First-principles data

HSE06 gives orthorhombic Ni3Pd3AgBi (Amm2) (remark: doubtful) a formation energy referenced to the P4/mmm phases of Pd6AgBi and Ni6AgBi of -124.2 meV atom⁻¹.